First-principles data

Sn3Si7 (space group Imm2), Bi substituting for Si (site 1 of 7), 1 in 21 by DFT (LDA) → DOS within ~0.4 eV of E_F 0.171 states/eV per atom
Pt2Pd5 (space group No. 12), neutral Pd vacancy (next to 9 Pd and 3 Pt), 28-site supercell by N12 → DOS within ~0.4 eV of E_F 1.678 states/eV per atom
Ti2Al5 (space group No. 139) by DFT (LDA) → DOS within ~0.4 eV of E_F 0.697 states/eV per atom
VNi5 (space group C2/m) by DFT-r2SCAN → DOS within ~0.4 eV of E_F 1.067 states/eV per atom